DFT results

Formula  Case  Theory  Remark  Nuclear quadrupole coupling constant C_Q of ¹⁷O [MHz]  Electric field gradient asymmetry parameter
glassy InGaZnO4  O atom (bonded to 3 In and 1 Zn; 3.64 Å from the defect) at interstitial H (charge -1; as a hydroxyl; nearest metals Ga at 2.3 Å, Ga at 2.4 Å, Zn at 2.4 Å, In at 2.6 Å and Zn at 2.7 Å)  DFT (r2SCAN)  such values missed their lab check; a learned potential made the glass; it may ionize in a larger cell; metals trap two of the electrons, and in HSE06 such forms are almost never as stable as charge +1; includes a lasting rearrangement of the glass; the sign means little, as η is near 1  -2.67  0.94